Calculated properties

diamond cubic Si [#227], C_i-B_Si pair, charge +1, C3v symmetry, atom: the defect's B, with 1 C and 1 Si as neighbours by r²SCAN (remark: the structure may be metastable in r2SCAN) => highest single-atom vibrational wavenumber with all other atoms frozen 1131 cm⁻¹, single-atom vibrational frequency along the axis of intermediate stiffness with all other atoms frozen 322 cm⁻¹, Einstein wavenumber along the softest principal axis (all other atoms fixed) 313 cm⁻¹
InGaZnO4 with an amorphous structure, In atom (bonded to 5 O at 2.07 to 2.24 Å), quenched structure 3, no defects by r2SCAN with semicore states (remark: such values missed their lab check, which had only other elements; a learned potential made the glass) => nuclear quadrupole interaction constant C_Q(¹¹⁵In) 304 MHz
Hf2Ag [#139], at the r2SCAN equilibrium geometry by r2SCAN with spin–orbit coupling => G/A (ballistic) across (001) 0.301 ×10¹⁵ S/m², G/A (ballistic) across (100) 0.373 ×10¹⁵ S/m², G/A (ballistic) across (110) 0.374 ×10¹⁵ S/m², G/A (ballistic) across (101) 0.366 ×10¹⁵ S/m², G/A (ballistic) across (111) 0.372 ×10¹⁵ S/m²
C54 TiSi2 with Ti substituted on Si sites at the (113) twin boundary, substituting on the most compressed Si site, one antisite atom per 0.72 nm², with a the shortest axis and c the longest by r²SCAN (remark: not checked against measurements; the antisite atom relaxes over 1 Å off that site) => segregation energy from substitutional solution in the TiSi2 bulk (negative when the solute is bound) 0.42 eV
HCO on Rh(111) with 9.9 preadsorbed CO per nm², surface cell area 1.01 nm² by rev-vdW-DF2 (remark: this method missed its lab check on clean surfaces; an adsorbed state may be short-lived) => change in adsorption energy relative to the clean surface (positive = weaker binding) 0.40 eV
monoclinic HfO2, F–vacancy pair moving on the O sublattice, path: the lowest for long-range travel within one plane, charge +3 by r²SCAN (remark: the pair may not be bound; a rival form or path lies close; not checked against measurements) => migration barrier at a hydrostatic volumetric strain of -1.5% 1.380 eV, migration barrier at a hydrostatic volumetric strain of +1.5% 1.475 eV, migration energy at -2% biaxial strain in the (001) plane 1.359 eV, migration energy at +2% biaxial strain in the (001) plane 1.416 eV, E_m under [100] uniaxial stress at -1% strain 1.422 eV, E_m under [100] uniaxial stress at +1% strain 1.436 eV
scission of surface-bound CCN into surface-bound CN and a carbon adatom on the Si termination of CoSi2(111) by RPBE//rev-vdW-DF2 (remark: not checked against measurements; the surface itself rearranges) => ΔE_rxn (species adsorbed separately) 0.97 eV
bcc Mo Σ3 (112)[1-10] coherent twin boundary with Sn at the boundary, Mo-site substitution, solute areal density 1.37 nm⁻² by LAK + Landauer transport (remark: the same calculation in r2SCAN missed its lab check on pure metals' clean boundaries; may not be converged) => increase in resistance-area product over the clean boundary 0.201 fΩ m², RA product 0.877 fΩ m², R̄ 50.3 %, Landauer conductance per unit cross-sectional area 0.5730 ×10¹⁵ S/m²